Formula, Symmetry, Functional, ΔEf [eV per atom]
V2SiSe5, P2_1/m, DFT-r2SCAN, -0.81
HoFe2Ge2, I4/mmm, DFT-r2SCAN, -0.48
Ti3BO, Pnma, DFT-r2SCAN, -1.54
Ti2CrMn, Fm-3m, DFT-r2SCAN, -0.02